First-principles data

CoNi₂ (I4₁/amd), (0 0 1) face, 20.7 Å thick | r2SCAN | N(E) within ~0.2 eV of E_F: 0.912 states/eV per atom | spin polarization ratio near the Fermi energy: -68.27 % | highest spin magnetic moment among all atomic sites: 2.163 Bohr magnetons
ordered Ba₀.₅Sr₀.₅ (I4₁/amd) | N12-SX | N(E) within ~0.2 eV of E_F: 0.909 states/eV per atom
Pd₂NiGe₄ (R-3m) | r2SCAN+rVV10 | N(E) within ~0.2 eV of E_F: 0.373 states/eV per atom
CaNi₂P₄ (Fddd), (0 1 0) face, 4.6 Å thick | HSE06 (remark: doubtful) | N(E) within ~0.2 eV of E_F: 0.300 states/eV per atom
VZrCN (R-3m) | r2SCAN | N(E) within ~0.2 eV of E_F: 0.477 states/eV per atom
Au5Zn4Ge (P4/mmm), (101) surface, 9.4 Å film | HSE06 | N(E) within ~0.2 eV of E_F: 0.310 states/eV per atom
Ta₆RhPt₅ (Immm), (0 0 1) face, 17.8 Å thick | PBEsol | N(E) within ~0.2 eV of E_F: 0.737 states/eV per atom
SrZn₂In (R3m), (11-20) face, 6.6 Å thick | PBEsol (remark: doubtful) | N(E) within ~0.2 eV of E_F: 0.531 states/eV per atom
CaPt₂ (P6₃/mmc), (10-10) face, 4.6 Å thick | PBEsol | N(E) within ~0.2 eV of E_F: 0.957 states/eV per atom
Fe2Rh2Pt5 (Fmmm), (001) surface, 11.5 Å film | PBEsol | N(E) within ~0.2 eV of E_F: 1.206 states/eV per atom | spin polarization ratio near the Fermi energy: 1.71 % | highest spin magnetic moment among all atomic sites: 3.214 Bohr magnetons
Ag₉Cu (C2/m), (1 0 0) face, 9.9 Å thick | PBEsol | N(E) within ~0.2 eV of E_F: 0.257 states/eV per atom
Pt₈In (I4/mmm) | HSE06 | N(E) within ~0.2 eV of E_F: 0.752 states/eV per atom